Simulation summary

compound  system  theory  remark  result
wurtzite AlN doped with 16.7% Lu on the cation sites  Al40Lu8N48 SQS (one configuration), (0001) film strained biaxially by -2%, homogeneous +P to -P or reverse switching through the layered hexagonal structure  r2SCAN+rVV10  -  average volume per cation in the transition-state structure 20.16 Å³; axial ratio c/a at the transition state 1.500; calculated bandgap energy (at the transition state) 2.81 eV
splitting of chemisorbed SiBr3Cl into adsorbed SiBr2Cl and a bromine adatom on Si-terminated WSi2(112) with the tetragonal structure  -  harmonic transition-state theory on RPBE//rev-vdW-DF2  the reactant is unbound in this method, so this means little  log10 of the forward rate coefficient in s⁻¹ at 200 °C 6.6; log10 of the forward rate coefficient in s⁻¹ at 300 °C 7.6; log10 of the forward rate coefficient in s⁻¹ at 400 °C 8.4
amorphous phase of In-Ga-Zn-O with 1:1:2 cation stoichiometry  O atom (bonded to 1 In, 1 Ga and 2 Zn; to 1 In, 1 Ga and 1 Zn without the defect; 3.96 Å from the defect) at an O vacancy holding two H (charge +2; as one H on metal and a hydroxyl; the missing O was bonded to 2 In and 2 Zn; nearest metals In at 2.0 Å, Zn at 2.5 Å, In at 2.8 Å, Zn at 3.1 Å and Zn at 3.5 Å)  r2SCAN  such values missed their lab check; a learned potential made the glass  NQCC C_Q for ¹⁷O -2.74 MHz; ηQ 0.51
Y(EtCp)3 adsorbed on hydroxylated α-Al2O3(0001), with 15.3 bridging OH per nm²  intact molecule, surface coverage 0.73 nm^-2  r2SCAN+rVV10  -  net Bader charge of the adsorbate 0.01 e; vacuum-level change caused by the adsorbate -0.02 eV
F-43m SiGe containing 8.7×10²⁰ cm⁻³ of Ga_Ge defects (3.7% of Ge sites)  chemically ordered alloy, periodic neutral impurities, r2SCAN lattice of the undoped host, spin-orbit coupling neglected  LAK on r2SCAN geometries  not checked against measurements  host-core-aligned shift of the valence band maximum (VBM) with doping 0.137 eV; unfolded spectral weight of the valence band maximum 95 %; VBM weight on Ga 5.1 %; dopant-induced CB edge shift (host-core reference) 0.068 eV; unfolded weight at the conduction band edge Ec 99 %; Ga contribution to the conduction band minimum 1.2 %
amorphous In-Ga-Zn oxide (In:Ga:Zn = 1:1:4)  O atom (bonded to 2 In and 2 Zn; 2.80 Å from the defect) at an O vacancy (charge 0; the missing O was bonded to 1 Ga and 2 Zn; nearest metals Zn at 1.5 Å, Ga at 1.6 Å, Zn at 1.8 Å, Zn at 3.4 Å and In at 3.6 Å)  LAK on r2SCAN geometries  such values missed their lab check; a learned potential made the glass  NQCC C_Q for ¹⁷O 0.97 MHz
HfCp(NMe2)3 adsorbed on bare RuO2(110)  coverage 0.85 per nm², reacted: its Hf on 3 O and 1 Ru, 2 of its N on 1 Ru, rearranged, and in the adsorbate 5 Hf-C bonds opened and 1 C-N bond formed  rev-vdW-DF2  the same calculation in r2SCAN+rVV10 missed its lab check; other products may be lower  reactive chemisorption energy, gas-phase reference (negative = exothermic) -4.52 eV
the gas-phase ion-pair formation e⁻ + GaH3(AsH3) → GaH3⁻ + AsH3⁺ + e⁻  -  B2GP-PLYP-D3(BJ)//ωB97X-D3(BJ)  not checked against measurements  thermodynamic threshold (T = 0 K) 9.85 eV
the gas-phase addition RuO4 + SiH4 → RuO2(SiH3O)(OH)  -  ωB97M-V//ωB97X-D3(BJ)  -  Eckart tunneling correction factor for the highest transition state at 100 °C 1.3; Eckart tunneling correction factor for the highest transition state at 200 °C 1.2; Eckart tunneling correction factor for the highest transition state at 300 °C 1.1; Eckart tunneling correction factor for the highest transition state at 400 °C 1.1
gaseous TiF4  -  PBE0-D3(BJ)  -  Ti-F internuclear separation (center-ligand) 1.741 Å; intrinsic atomic orbital (IAO) charge of the central Ti atom 1.79 e; atoms-in-molecules (AIM) charge of the central Ti atom 2.48 e
Sn(NMe2)4 adsorbed on bare InP(110)  intact molecule, surface coverage 0.68 nm^-2  HSE06-D3//r2SCAN+rVV10  the same calculation in r2SCAN+rVV10 missed its lab check; partly dissociated, with a bond stretched by over 18%; at best metastable, as a reacted form is lower in r2SCAN+rVV10  adsorbate binding energy Eb (more negative = stronger binding) -2.40 eV
Mn-doped antipolar orthorhombic Pbca Hf0.5Zr0.5O2 with 6.25% Mn on the cation sites and 3.12% charge-compensating O vacancies on the O sites  fully relaxed Hf15Zr15Mn2O62 supercell, one special quasi-random structure  LDA  not checked against measurements  relative energy with respect to the ferroelectric Pca2_1 phase -13.5 meV per formula unit
amorphous phase of In-Ga-Zn-O with 1:3:6 cation stoichiometry  O atom (bonded to 3 Ga; 2.65 Å from the defect) at interstitial H (charge -1; as H on metal; nearest metals Ga at 1.6 Å, Zn at 2.1 Å, In at 2.7 Å, Zn at 3.2 Å and Ga at 3.3 Å)  HSE06 on r2SCAN geometries  such values missed their lab check; a learned potential made the glass; usually not the lowest form at this charge; includes a lasting rearrangement of the glass  NQCC C_Q for ¹⁷O 5.40 MHz
gas-phase oxidative addition Rh(C2H4)2(acac) + HCl → RhH(C2H4)2(acac)Cl  acac: acetylacetonate  ωB97X-D3(BJ)  -  partial charge on the product's rhodium atom (Hirshfeld scheme) 0.42 e
perovskite SrTiO3:Sn (1 Sn_Ti per 8 f.u.)  stress-free, space group R3, pseudocubic axes a ≤ b ≤ c, single domain at 0 K and fixed strain  LDA  the same calculation in r2SCAN+rVV10 missed its lab check; the cell is polar, so this may be a frozen ferroelectric's response; omits the quantum motion that keeps real SrTiO3 non-polar  ⟨εs⟩ 263; εa(0) 263; static dielectric tensor component εbb 263; c-axis static κ 263
bare, unpassivated NiSi(010) (space group No. 62, Pnma setting, b shortest)  surface Ni atom (bonded to H and 5 Si, and to Si of the adsorbate; 0.2 Å above the adsorbate-free surface's top heavy atom) beside reacted SiH4 (split into SiH3 (on Ni and Si) and H (on Si)), surface coverage 0.89 nm⁻²  r2SCAN+rVV10  the thin slab distorts; the surface is metastable, as it has a lower form; other products may be lower  length of the Ni–H bond 1.60 Å; distance from Ni to its nearest bonded Si neighbour 2.32 Å; longest Ni-Si bond distance 2.65 Å; nickel–silicon bond distance to the adsorbate 2.31 Å